{"compound": "CoPtNiSi3", "space_group": "Pmm2", "system": "-1% biaxial strain in the (100) plane", "method": "r2SCAN", "length of lattice vector a [Å]": 3.788, "b-axis length [Å]": 3.758, "lattice parameter c [Å]": 5.671, "theoretical density [g/cm^3]": 8.166, "average nearest-neighbor distance ⟨dNN⟩ [Å]": 2.321, "minimum first-shell distance around Ni [Å]": 2.270}
{"compound": "calcium yttrium telluride Ca2YTe3", "space_group": "P-3m1", "method": "r²SCAN+D3(BJ)-ATM", "formation energy per atom [eV/atom]": -1.81}